Task: estimate the PBEsol result for the neutral iodine vacancy in a sheet of BaBrI (36-atom cell) (remark: doubtful).
Answer: E_vac − E_VBM 3.72 eV

Q: What does r2SCAN give for the thortveitite-type scandium disilicate(110) surface (5.1 Å film)?
A: The E_vac − E_VBM is 7.31 eV.

Q: What does LDA give for the (010) surface of MgSiP2 (Pna21) (8.1 Å film)?
A: The E_vac − E_VBM is 5.59 eV.

Q: What does HSE03 give for the Al2PAs(11-20) surface (R3m) (4.0 Å film)?
A: The E_vac − E_VBM is 6.21 eV.

Q: What does LDA give for the zinc blende aluminum phosphide(110) surface (F-43m) (9.7 Å film)?
A: The E_vac − E_VBM is 5.87 eV.

Task: estimate the r2SCAN result for the 3C-silicon carbide(110) surface (10.8 Å film, hydrogen-capped).
Answer: E_vac − E_VBM 5.30 eV

Q: What does HSE06 give for the scandium oxide(10-11) surface (R-3c) (8.8 Å film)?
A: The E_vac − E_VBM is 6.60 eV.

Q: What does r2SCAN give for the barium hydride(001) surface (Pnma) (7.8 Å film)?
A: The E_vac − E_VBM is 3.86 eV.

Q: What does HSE06@PBE give for the AlGa2As3(010) surface (Imm2) (12.1 Å film)?
A: The E_vac − E_VBM is 5.46 eV.

Q: What does PBEsol give for the (001) surface of Cu4TiS4 (I-42m) (21.4 Å film)?
A: The E_vac − E_VBM is 5.60 eV.

Task: estimate the HSE06 result for the Cu4OSe(110) surface (P-43m) (9.9 Å film).
Answer: E_vac − E_VBM 5.87 eV

Task: estimate the LDA+U result for a freestanding sheet of V2O2ClBr (Pmm2) (2 layers) (remark: doubtful).
Answer: E_vac − E_VBM 6.37 eV

Task: estimate the r2SCAN+D3(BJ)-ATM result for a freestanding sheet of TiPBr (P3m1) (1 layer) (remark: doubtful).
Answer: E_vac − E_VBM 5.75 eV

Task: estimate the HSE06 result for the (100) surface of Hg5Se4Te (I-4m2) (8.8 Å film).
Answer: E_vac − E_VBM 5.60 eV

Task: estimate the LDA result for the (11-20) surface of MgCdTe2 (R3m) (9.3 Å film).
Answer: E_vac − E_VBM 5.78 eV

Task: estimate the revTPSS result for the indium antimonide(110) surface (7.0 Å film).
Answer: E_vac − E_VBM 4.63 eV
As measured, it has an ionisation energy of 4.77 eV (single crystal, (110) face, photoelectric threshold).

Q: What does PBE give for the Pb5SSe4(010) surface (Immm) (12.4 Å film)?
A: The E_vac − E_VBM is 4.52 eV.

Q: What does PBE give for the (010) surface of Ga3PAs2 (Imm2) (12.0 Å film)?
A: The E_vac − E_VBM is 4.99 eV.

Q: What does r2SCAN give for the (11-20) surface of CdZnSe2 (R3m) (8.4 Å film)?
A: The E_vac − E_VBM is 6.03 eV.

Task: estimate the r2SCAN+D3(BJ) result for a freestanding sheet of Sn2ZrHfS8 (Pm) (1 layer).
Answer: E_vac − E_VBM 6.93 eV

Task: estimate the r2SCAN+D3(BJ) result for a freestanding sheet of SnGeSSe3 (Pm) (2 layers) (remark: doubtful).
Answer: E_vac − E_VBM 5.91 eV

Q: What does LDA give for the (11-20) surface of Pb2SeTe (R-3m) (9.0 Å film)?
A: The E_vac − E_VBM is 4.88 eV.

Task: estimate the PBE result for the CrLi2O3(010) surface (Cc) (4.2 Å film).
Answer: E_vac − E_VBM 3.17 eV

Q: What does revTPSS give for the Sn2SeTe(11-20) surface (R-3m) (8.7 Å film)?
A: The E_vac − E_VBM is 4.53 eV.